Simulation summary

Q: What does ωB97X-D3(BJ) give for the transition state of the gas-phase protolysis TaCp(CO)4 + HCOOH → Ta(HCOO)(CO)4 + CpH (singlet path)?
A: The length of the forming H–C bond is 1.36 angstrom and the MBO of the forming H–C bond is 0.47.

Task: estimate the ωB97X-D3(BJ) result for the reactant complex of the gas-phase protolysis Pt(CH3)2(cod) + H2O2 → Pt(CH3)(OOH)(cod) + CH4 (singlet; cod: 1,5-cyclooctadiene).
Answer: separation of the hydrogen and carbon atoms between which the reaction forms a bond 2.73 angstrom and bond order (Mayer) of the H–C bond formed on going from reactants to products 0.00

Q: What does ωB97X-D3(BJ) give for the transition state of the gas-phase protolysis Pt(MeCp)(CH3)3 + CH3SH → Pt(CH3S)(CH3)3 + MeCpH (singlet path; MeCpH: 1-methylcyclopentadiene)?
A: The length of the forming H–C bond is 1.35 angstrom and the MBO of the forming H–C bond is 0.47.

Q: What does ωB97X-D3(BJ) give for the reactant complex of the gas-phase protolysis Al(CH3CH(CH3)O)(CH3)2 + N2H4 → Al(CH3CH(CH3)O)(NH2NH)(CH3) + CH4 (total electron spin 0)?
A: The separation of the hydrogen and carbon atoms between which the reaction forms a bond is 3.04 angstrom and the bond order (Mayer) of the H–C bond formed on going from reactants to products is 0.00.

Task: estimate the ωB97X-D3(BJ) result for the transition state of the gas-phase protolysis Ni(CH2CHCH2)Cp + HBr → NiCpBr + CH3CHCH2 (triplet channel).
Answer: length of the forming H–C bond 2.31 angstrom and MBO of the forming H–C bond 0.06

Task: estimate the ωB97X-D3(BJ) result for the product complex of the gas-phase protolysis Rh(EtCp)(CO)2 + HCl → RhCl(CO)2 + EtCpH (singlet; EtCpH: 1-ethylcyclopentadiene).
Answer: separation of the hydrogen and carbon atoms between which the reaction forms a bond 1.10 angstrom and bond order (Mayer) of the H–C bond formed on going from reactants to products 0.92